DFT results

1. GaP (space group F-43m, no. 216), P PKA, bonded to 4 Ga, 144-atom cell at 0 K, kicked about 3° off [-1-1-1], 3° from pointing at a bonded neighbour, on a line that passes 0.1 Å from the Ga atom 2.4 Å ahead: r²SCAN molecular dynamics (remark: not checked against measurements; the pseudopotentials are a few % off in the closest collision) threshold displacement energy (for any lasting damage) 13.7 eV, threshold displacement energy (for a Frenkel pair, not necessarily of the struck atom) 13.7 eV
2. GaN (space group P63mc), recoiling Ga atom, wurtzite structure, bonded to 4 N, 192-atom cell at 0 K, kicked along [0.91 -0.22 -0.69 -1], 48° from pointing at a bonded neighbour, on a line that passes 0.9 Å from the N atom 4.5 Å ahead: r²SCAN molecular dynamics (remark: not checked against measurements) threshold displacement energy (for any lasting damage) 28.4 eV, threshold displacement energy (for a Frenkel pair, not necessarily of the struck atom) 28.4 eV
3. BN, recoiling B atom, hexagonal BN structure, bonded to 3 N, 192-atom cell at 0 K, at r2SCAN+rVV10's lattice, kicked about 3° off [0001], 88° from pointing at a bonded neighbour, on a line that passes 0.2 Å from the N atom 3.2 Å ahead: r²SCAN molecular dynamics (remark: not checked against measurements) threshold displacement energy (for any lasting damage) 37.4 eV, threshold displacement energy (for a Frenkel pair, not necessarily of the struck atom) 37.4 eV
4. Si2N2O, N PKA, sinoite structure, axes c < b < a, bonded to 3 Si, 200-atom cell at 0 K, kicked about 3° off [100], 59° from pointing at a bonded neighbour, on a line that passes 1.1 Å from the O atom 2.5 Å ahead: r²SCAN molecular dynamics (remark: this method missed its lab check in oxides) threshold displacement energy (for any lasting damage) 18.0 eV, threshold displacement energy (for a Frenkel pair, not necessarily of the struck atom) 18.0 eV